DFT results

compound  symmetry  system  functional  result
MoRu4NbC6  P-6m2  +4.5% uniaxial strain along [0001]  PBE  density of states within about 0.4 eV of the Fermi energy 0.550 states/eV per atom
Al2NP  P3m1  at 5 GPa  PET-OMat-S (machine-learned potential)  volume 14.6 A^3/atom